Computed values

PET-OMat-S (machine-learned potential) predicts that the neutral Bi_Ge defect in a sheet of GeBi₂Te₄ (in-plane strain ε_xx = ε_yy = +1%, 28 atoms per cell, elemental reference states) has a defect formation energy of -0.23 eV.
PBE+D3(BJ) predicts that the neutral Cuᵢ defect in WSSe (space group P3̄m1) (24-atom supercell, +1.5% in-plane biaxial strain, (0001)-oriented in the ordered crystal's frame, pure-element reservoirs) has a defect formation energy of 1.72 eV.
SevenNet-l3i5 (machine-learned potential) predicts that a neutral Hf vacancy (site 1 of 2) in Hf3TiC4 (space group R-3m) (32-atom cell, from the pure elements) has a defect formation energy of 8.29 eV.
MACE-MPA-0 (machine-learned potential) predicts that the neutral V_C defect (site 3 of 3) in Ta₂Nb₂C₃ (space group R3m) (28-site supercell, all Δμ = 0 relative to the elemental phases) has a defect formation energy of 0.47 eV.
r²SCAN+D3(BJ) predicts that the neutral V_Al defect (next to 2 Cl and 4 Se) in Al₂Se₂ClBr (space group Pmm2) (24-atom supercell, -1.2% in-plane biaxial strain, (001)-oriented in the ordered crystal's frame, pure-element reservoirs) (remark: doubtful: it includes the strain energy of another functional's geometry) has a defect formation energy of 3.82 eV.
SevenNet-0 (machine-learned potential) gives the neutral V_Ru defect in RuAl₂ (space group P4/mmm) (supercell size: 24 atoms, chemical potential limit: Ru-rich) a defect formation energy of 1.56 eV.
PBE gives a neutral F vacancy (site 2 of 3) in InBF4 (space group Pnma) (24-atom cell, from the pure elements) a defect formation energy of 5.76 eV.
PET-OMAD-S (machine-learned potential) predicts that the neutral Vac_C defect in VNbC₂ (space group R3̄m) (28-site supercell, all Δμ = 0 relative to the elemental phases) has a defect formation energy of -0.53 eV.
PBE gives the neutral V_Si defect (next to 3 Ge and 1 Si) in SiGe (space group Pmc2₁) (supercell size: 24 atoms, chemical potential limit: Ge-rich) a defect formation energy of 2.66 eV.
PET-OMAD-S (machine-learned potential) gives the neutral V_N defect in B1 ZrN (supercell size: 54 atoms, chemical potential limit: N-rich) a defect formation energy of 3.15 eV.
rev-vdW-DF2 gives the neutral Te_Se defect in SnWS₂TeSe (space group P3m1) (24-site supercell, all Δμ = 0 relative to the elemental phases) (remark: doubtful: it includes the strain energy of another functional's geometry) a defect formation energy of 0.38 eV.
r²SCAN predicts that the neutral V_W defect (site 1 of 2) in MgZnW₂O₈ (space group P2) (24-site supercell, all Δμ = 0 relative to the elemental phases) (remark: doubtful: it includes the strain energy of another functional's geometry) has a defect formation energy of 17.50 eV.
PBEsol gives a neutral Al vacancy (next to 8 Al, 2 Ti and 2 W) in Ti3WAl8 (space group Amm2) (36-atom cell, from the pure elements) a defect formation energy of 1.51 eV.
SevenNet-l3i5 (machine-learned potential) predicts that the neutral V_Pd defect in HfPd₂ (space group I4/mmm) (in-plane strain: +2.4% biaxial, plane: (001), cell size: 27 atoms, μ_Pd at the Pd-rich limit) has a defect formation energy of 1.85 eV.
PBEsol gives a neutral Ti vacancy in MgTiO3 (space group C2/m) (30-atom cell, from the pure elements) a defect formation energy of 14.78 eV.
r²SCAN predicts that the neutral V_O defect in KNa₂AuO₂ (space group Pnnm) (24-site supercell, all Δμ = 0 relative to the elemental phases) (remark: doubtful: it includes the strain energy of another functional's geometry) has a defect formation energy of 3.65 eV.